Calculated properties

| crystal | case | functional | remark | result |
|---|---|---|---|---|
| La₂₀Al₂₀O₆₀ glass (at.%) | Auᵢ defect | HSE | this method missed its lab check; a learned potential made the glass | standard deviation of the vertical +2 → +1 trap level above the valence band edge, taken over sites 0.33 eV; standard deviation of the vertical 0 → +1 trap level above the valence band edge, taken over sites 0.22 eV; standard deviation of the vertical 0 → -1 trap level above the valence band edge, taken over sites 0.16 eV; standard deviation of the vertical -1 → 0 trap level above the valence band edge, taken over sites 0.21 eV |
| Si₄₀N₄₀O₂₀ glass (at.%) | F_N defect | HSE | this method missed its lab check in oxides; a learned potential made the glass | standard deviation of the vertical +1 → 0 trap level above the valence band edge, taken over sites 0.46 eV |
| amorphous GeO2 | Cd on Ge's site | HSE | this method missed its lab check; a learned potential made the glass | standard deviation of the vertical -1 → 0 trap level above the valence band edge, taken over sites 0.23 eV |
| Si₄₂.₈₆N₅₇.₁₄ glass (at.%) | Cᵢ defect | HSE | this method missed its lab check in oxides; a learned potential made the glass; only 3 of 6 sites gave a value | standard deviation of the vertical +1 → +2 trap level above the valence band edge, taken over sites 0.60 eV; standard deviation of the vertical 0 → -1 trap level above the valence band edge, taken over sites 0.17 eV; standard deviation of the vertical -1 → 0 trap level above the valence band edge, taken over sites 1.15 eV; standard deviation of the vertical -2 → -3 trap level above the valence band edge, taken over sites 0.54 eV |